Calculated properties

Formula & System & Theory & Remark & Highest occupied level with respect to that of the wurtzite film, using the anions for alignment [eV] & E$_{CBM}$ − E$_{CBM}$(wurtzite film), aligned at the anions [eV] \\
\hline
layered hexagonal Al$_{0.67}$Sc$_{0.33}$N alloyed with B (8.33% of the cation sublattice), flat layers imposed & epitaxially strained to the (0001) plane of the wurtzite phase at +3% biaxial strain, single Al$_{28}$Sc$_{16}$B$_4$N$_{48}$ SQS & HSE06 on r2SCAN+rVV10 geometries & not checked against measurements & 0.52 & 0.04 \\
layered hexagonal (held flat) GaN with Y on 16.7% of the cation sites & clamped to the wurtzite phase's (0001) plane at +2% biaxial strain, one quasi-random Ga40Y8N48 cell & HSE06 on r2SCAN+rVV10 geometries & not checked against measurements & 0.45 & 0.16 \\
(Zn, Si) co-doped layered hexagonal AlN with 8.33% Zn and 8.33% Si on the cation sites, layers held flat & epitaxially strained to the (0001) plane of the wurtzite phase at -3% biaxial strain, single Al$_{40}$Zn$_4$Si$_4$N$_{48}$ SQS & HSE06 on r2SCAN+rVV10 geometries & not checked against measurements & 0.60 & 0.09 \\
layered hexagonal AlN, held flat & in-plane cell vectors of the wurtzite phase's (0001) plane scaled by -1% biaxial strain & HSE06 on r2SCAN+rVV10 geometries & not checked against measurements & 1.64 & 0.87 \\